Calculated properties

PBEsol predicts that Re6SnGeC2 (#123) has a volume per atom of 13.7 A^3/atom.